Simulation summary

SevenNet-0 (machine-learned potential) predicts that Ga<sub>2</sub>InPSb<sub>2</sub> (Imm2, #44) has a volume of 28.6 Å^3/atom. DFT (PBE) predicts that Bi<sub>4</sub>AsO<sub>4</sub>Br (C2/m, #12) (under biaxial strain of -1% in the (001) plane) has a volume of 19.8 Å^3/atom.